1. (010) In3Al2N3P2 surface (Cm), 3.6 Å thick film: HSEsol IP 6.13 eV
2. Bi4Sb2SeTe8, atomically thin sheet: r²SCAN IP 5.37 eV
3. HgP2 (P63/mmc), (11-20) surface, 4.9 Å film: r²SCAN IP 4.89 eV
4. Ba2MgBi2 (Cmc21), (110) surface, 9.6 Å film: GGA-PBEsol IP 2.92 eV
5. Bi2S2Te (R3m), sheet, 1 layer: HSE06+D3 (remark: doubtful) IP 6.70 eV
6. (100) MnAuO3 surface (P2_1/m), 4.4 Å thick film: HISS (remark: not the ground state) IP 8.72 eV
7. Y2CBr2 (R-3m), atomically thin sheet, 2L: rVV10 IP 5.76 eV
8. Cu2MoSe4, molybdenum-site vanadium in a sheet, 1 of 4 replaced: HSE IP 5.93 eV
9. TiS3, point defect S_Ti⁰ in a sheet, periodic cell with 32 atoms: GGA-PBEsol (remark: doubtful) IP 5.06 eV
10. (001) SnGe3 surface (Cmcm), 4.2-Å-thick slab passivated with hydrogen: vdW-DF3-opt1 IP 5.01 eV
11. (010) Cd4HgTe5 surface (Cm), 4.6 Å thick film: HSE IP 5.78 eV
12. (11-20) Hg2Zn2SeTe3 surface (P3m1), 10.9 Å thick film: WC IP 5.13 eV
13. (0001) Ca3InN3 surface (P6_3/m), 5.0 Å thick film: r²SCAN+SOC IP 4.08 eV
14. B5As3Sb2 (C2), (100) surface, 15.7 Å film: r²SCAN+D3(BJ) IP 5.46 eV
15. CuAsSe2, thin (100)-oriented layer, approximately 8 Å thick, indexed in the ordered unit cell, with Bi on the outermost As sites: HISS IP 4.94 eV
16. (010) Ga5P2AsSb2 surface (Imm2), 8.1 Å thick film: SG4 IP 4.52 eV
17. Hf2ZrS3Se3 (P31m), atomically thin sheet, 3L: optB86b-vdW IP 5.95 eV
18. Cu2SnCl6 (R3), atomically thin sheet, 4L: r²SCAN+D3(BJ) (remark: doubtful) IP 5.89 eV
19. (100) CdHg4S2Se3 surface (I-4m2), 6.4 Å thick film: TASK IP 5.44 eV
20. Mo5S6Se4 (Cm), atomically thin sheet, 2L: rVV10 IP 5.43 eV
21. (100) Na3GaI4 surface (I4/mmm), 6.4 Å thick film: HSE IP 5.52 eV
22. MgZn2O3 (P-3m1), (10-10) surface, 10.4 Å film: HSE12 IP 6.25 eV
23. (001) Na4SnSe4 surface (P-42_1c), 14.5 Å thick film: TM IP 5.70 eV
24. WMo4Se10 (Cm), atomically thin sheet, 2L: HSE06+D3(BJ) (remark: doubtful) IP 5.52 eV
25. (010) In3Ga2PAs4 surface (Cm), 4.2 Å thick film: LDA IP 5.39 eV
26. (010) Cd2HgO3 surface (Imm2), 16.2 Å thick film: HSE IP 6.32 eV
27. (100) Al2S3 surface (C2/m), 14.9 Å thick film: r²SCAN IP 6.46 eV
28. (010) Bi3InS6 surface (P2_1/m), 4.0 Å thick film: HSEsol IP 6.11 eV
29. InAlSe3 (R3m), atomically thin sheet, 2L: r²SCAN+D3(BJ) (remark: doubtful) IP 6.52 eV
30. (010) Bi2Te2Se surface (P2_1/m), 6.5 Å thick film: TM (remark: doubtful: the cell's symmetry or starting geometry may have kept it from a lower structure) IP 4.96 eV
31. GeBiSbTe4 (C2/m), sheet, 2 layers: HSE06@PBE IP 4.87 eV
32. (11-20) RbLiGeF6 surface (P312), 10.4 Å thick film: GGA-PBEsol IP 6.90 eV